[HSE06] Ga2NP (space group P1): volume per atom = 15.3 A^3/atom
[PBEsol] LaAuO (space group P4/nmm): volume per atom = 19.9 A^3/atom
[PBEsol] Pd₂SrSi₂ (space group I4/mmm, no. 139), (1 0 0) face, 4.3 Å thick film: workfunction = 3.64 eV
[r2SCAN] TeSe₂, Po-for-Te substitution in a sheet, substituted fraction x = 1/12: conduction band minimum below the vacuum level = 3.83 eV
[vdW-DF-cx] NbTa₂N₃ (space group P6₃/mmc, no. 194), neutral B in an interstitial position, 48-atom simulation cell: average DOS within approximately ±0.4 eV of the Fermi level = 0.303 states/eV per atom
[HSE12] In2Al2PSbAs2 (space group Cmm2): hole conductivity effective mass (directional harmonic mean) = 0.195 m₀, ΔE_mix vs. Cmm2 In₂Al₂PAs₃ and Cmm2 In₂Al₂PSb₃ = 19.39 meV atom⁻¹
[r2SCAN] MnSr₂O₃F (space group P4/nmm, no. 129), K-for-Sr substitution (next to 5 F and 4 O), 25% K-doped (remark: not the ground state): average DOS within approximately ±0.4 eV of the Fermi level = 0.116 states/eV per atom, spin polarization ratio near the Fermi energy = 99.91 %, total spin moment per cell = 7 Bohr magnetons, largest on-site spin moment = 3.165 Bohr magnetons
[HSE06] ordered In₀.₂Ga₀.₈As₀.₈Sb₀.₂ (space group Cm, no. 8), (0 1 0) face, 8.2 Å thick film: conduction band minimum below the vacuum level = 3.69 eV